compound & theory & remark & density [g/cm³] & Young's modulus [GPa] & mean coordination & mean bond length [Å] & formation energy [eV/atom] \\
\hline
Ge₀.₁₁Sb₀.₅₁Te₀.₃₈ glass & r²SCAN+rVV10 & a learned potential made the glass & 5.961 & 27.257 & 2.900 & 2.861 & 0.063 \\